According to DFT-r2SCAN, the (101̄0) facet of calcium germanide (CaGe₂) (P6₃mc) (top layer a half-occupied layer of Ge, then CaGe) has a vertical relaxation of surface germanium (negative towards the centre of the slab) of -0.43 Å.
At the DFT-r2SCAN level, the (101̄2) facet of Zr₃CN₂ (P3̄m1) (top layer Zr₃CN₂, then Zr₃CN₂) shows a vertical relaxation of surface nitrogen (negative towards the centre of the slab) of -0.01 Å, a vertical relaxation of surface zirconium (negative towards the centre of the slab) of -0.11 Å and a vertical relaxation of surface carbon (negative towards the centre of the slab) of 0.04 Å.
At the r2SCAN+rVV10 level, the (102̄) facet of BaBi₂ intermetallic (P2₁/m) (top layer Bi, then BaBi) shows a vertical relaxation of surface bismuth (negative towards the centre of the slab) of 0.03 Å.
According to DFT-r2SCAN, the (101̄1) facet of hcp Sc (top layer Sc, then Sc) has a vertical relaxation of surface scandium (negative towards the centre of the slab) of -0.12 Å.
At the r2SCAN+U level, the (011) surface of Sr7Mn4O12 (P21/c) (ending in half a plane of O over O) shows a vertical relaxation of surface oxygen (negative towards the centre of the slab) of -1.37 Å.
According to r2SCAN+U, the (101̄0) facet of 2H-MnBaO₃ (P6₃/mmc) (top layer Ba, then O) has a vertical relaxation of surface barium (negative towards the centre of the slab) of -0.23 Å.
At the DFT-r2SCAN level, the (001) surface of YRuO4 (P21/c) (ending in O over Y) shows a vertical relaxation of surface oxygen (negative towards the centre of the slab) of -0.03 Å.
At the DFT-r2SCAN level, the (001) surface of Zr(AsO4)F (C2/m) (ending in O over As) shows a vertical relaxation of surface oxygen (negative towards the centre of the slab) of 0.07 Å.
At the DFT-r2SCAN level, the (001) facet of BaSi₂O₄(OH)₂·2H₂O (P2₁/c) (top layer H (out of O₃H), then O (out of SiOH), H, SiH (out of SiOH), H, 3 O (out of O₃H) and BaO) shows a vertical relaxation of surface hydrogen (negative towards the centre of the slab) of -1.00 Å.
According to DFT-r2SCAN, the (010) surface of Ag3PS4 (Pmn21) (ending in 2 S over 2 Ag) has a vertical relaxation of surface sulfur (negative towards the centre of the slab) of 0.10 Å.
According to DFT-r2SCAN, the (010) surface of BaZr2F11 (Ibam) (ending in half a plane of BaF over 2 F) has a vertical relaxation of surface fluorine (negative towards the centre of the slab) of -0.17 Å and a vertical relaxation of surface barium (negative towards the centre of the slab) of -0.41 Å.
At the DFT-r2SCAN level, the (11-3) surface of NaNd2IrO6 (P21/c) (ending in O over 2 O) shows a vertical relaxation of surface oxygen (negative towards the centre of the slab) of -0.15 Å.
According to DFT-r2SCAN, the (10-10) surface of Zr6FeZn2 (P-62m) (ending in Zr over Zn) has a vertical relaxation of surface zirconium (negative towards the centre of the slab) of -0.17 Å.
At the r2SCAN+rVV10 level, the (100) surface of Ag2HgSnSe4 (Pmn21) (ending in Ag (out of AgSe) over Se (out of AgSe) and HgSnSe2) shows a vertical relaxation of surface silver (negative towards the centre of the slab) of -1.33 Å.
According to DFT-r2SCAN, the (112̄1) facet of yttrium ruthenium silicide (YRu₃Si₂) (P6/mmm) (top layer a half-occupied layer of Ru, then YRu₂Si₂) has a vertical relaxation of surface ruthenium (negative towards the centre of the slab) of -0.47 Å.
At the DFT-r2SCAN level, the (101̄1) facet of alpha-B₆O (top layer O, then 2 B) shows a vertical relaxation of surface oxygen (negative towards the centre of the slab) of -0.01 Å.